DFT results

## one adsorbed B atom on an Mo(211) substrate
r2SCAN+rVV10 results
remark: not checked against measurements; the slab's magnetism may be an artefact
E_ad, free-atom reference (negative for exothermic adsorption): -6.427 eV

## lone lead adatom on a hexagonal BN monolayer
HSE06+D3(BJ)//r2SCAN+rVV10 results
remark: the same calculation in r2SCAN+rVV10 missed its lab check on metal adatoms
E_ad, free-atom reference (negative for exothermic adsorption): -0.566 eV

## W monomer on Cu(111) with a quarter of the first-layer atoms replaced by Bi
r2SCAN+rVV10 results
remark: this method missed its lab check on metal adatoms; the adatom is metastable, as it's lower once it enters or rearranges the surface; functionals disagree on its spin; the added element's arrangement is assumed
E_ad, free-atom reference (negative for exothermic adsorption): -3.628 eV

## a single W adatom on Ta(110) with Bi in a quarter of its top layer
RPBE results
remark: the same calculation in r2SCAN+rVV10 missed its lab check on metal adatoms; the adatom is metastable, as it's lower once it enters or rearranges the surface; probably depends on the cell's size; the added element's arrangement is assumed
E_ad, free-atom reference (negative for exothermic adsorption): -5.285 eV

## one Ni atom adsorbed on the Al(111) slab with an applied equibiaxial tensile strain of 1.5%
r2SCAN+rVV10 results
remark: this method missed its lab check on metal adatoms
E_ad, free-atom reference (negative for exothermic adsorption): -3.947 eV

## one Co atom adsorbed on the Ir(111) slab with an applied equibiaxial tensile strain of 3%
RPBE results
remark: the same calculation in r2SCAN+rVV10 missed its lab check on metal adatoms
E_ad, free-atom reference (negative for exothermic adsorption): -3.742 eV

## lone Ag adatom on 3% biaxially compressed Au(111)
RPBE results
remark: the same calculation in r2SCAN+rVV10 missed its lab check on metal adatoms
E_ad, free-atom reference (negative for exothermic adsorption): -1.638 eV

## one Pt atom adsorbed on the Rh(111) slab with an applied equibiaxial tensile strain of 1.5%
RPBE results
remark: the same calculation in r2SCAN+rVV10 missed its lab check on metal adatoms
E_ad, free-atom reference (negative for exothermic adsorption): -4.060 eV

## one adsorbed Pt atom on an W(211) substrate
r2SCAN+rVV10 results
remark: this method missed its lab check on metal adatoms; the program warned about an electronic state; the slab's magnetism may be an artefact
E_ad, free-atom reference (negative for exothermic adsorption): -7.125 eV

## single oxygen adatom on a bare ZrN(100) surface
r2SCAN+rVV10 results
remark: not checked against measurements; the program warned about an electronic state
E_ad, free-atom reference (negative for exothermic adsorption): -6.474 eV

## In adatom on single-layer 1T-HfS2
r2SCAN+rVV10 results
remark: this method missed its lab check on metal adatoms; may depend on the cell and k-mesh
E_ad, free-atom reference (negative for exothermic adsorption): -2.263 eV

## one adsorbed O atom on an Pt(100) substrate
DFT-PBEsol results
remark: not checked against measurements
E_ad, free-atom reference (negative for exothermic adsorption): -4.829 eV

## Al adatom on single-layer 1T-ZrS2
rev-vdW-DF2 results
remark: the same calculation in r2SCAN+rVV10 missed its lab check on metal adatoms
E_ad, free-atom reference (negative for exothermic adsorption): -2.817 eV

## one adsorbed Y atom on an Ru(10-10) substrate
r2SCAN+rVV10 results
remark: this method missed its lab check on metal adatoms; the slab's magnetism may be an artefact
E_ad, free-atom reference (negative for exothermic adsorption): -6.498 eV